First-principles data

## O_i in a-In-Zn-O (In:Zn = 1:2), at a site where it rests at charge 0 as a peroxide ion, with O bonded to Zn at 2.05 Å, Zn at 2.05 Å, Zn at 2.09 Å, and O bonded to Zn at 2.04 Å, In at 2.19 Å, Fermi level at the conduction band minimum, against ½O2
HSE06 (relaxed in HSE06) results
remark: a learned potential made the glass; not checked against measurements, and a related check on crystals missed; one site in one model
defect formation energy, q = 0: 0.78 eV
defect formation energy, q = -2: -0.53 eV